Computed values

- CsAu (Pm3̄m): DFT-PBEsol cell parameter a 4.170 Å, crystallographic density Dx 7.556 g cm⁻³, average nearest-neighbor distance ⟨dNN⟩ 3.611 Å, minimum first-shell coordination distance d_min of Cs 3.611 Å, maximum distance from Cs to its first-shell neighbors 3.611 Å [measured: a = 4.263 Å (CsCl type), density 7.065 g/cm³ (CsCl type)]
- Li₂GeTe₃ (P1): AK13 CBM effective mass 0.94 m_e